Computed values

uncovered (0001) face of ruthenium, intact adsorbed Hf(NEtMe)4, coverage = 0.63/nm2
functional: r2SCAN on r2SCAN+rVV10 geometries
WF after adsorption: 3.41 eV